Compound & Symmetry & System & Functional & Remark & Result \\
\hline
RbNdTe2 & R-3m & - & HSE06 hybrid DFT & - & thermoelectric power of the undoped crystal at 900 K with density-of-states scattering -50 μV/K \\
FeNi$_3$Al & C2/m & - & r2SCAN with spin–orbit coupling & - & m$_{orb}$(Fe) for M ∥ [0.12 0 1] 0.053 μB; Fe orbital moment for magnetization along [4 0 −1] 0.050 μB \\
AuScS$_2$ & R3m & - & r2SCAN meta-GGA & - & principal component of the electric field gradient at the gold site -22.4 ×10²¹ V/m²; gold electric field gradient (EFG) asymmetry parameter 0.00; Au quadrupolar coupling magnitude 296 MHz; highest-frequency Au NQR line 148 MHz \\
Zn3BeO4 & Pmn21 & Gd on Zn's site, site 2a at 0 0.15 0 & r2SCAN with HSE06 band edges & further charges may be stable; 4f levels left out & (+/0) thermodynamic transition level above the valence band edge 3.43 eV; (+/0) thermodynamic transition level below the conduction band edge 0.06 eV \\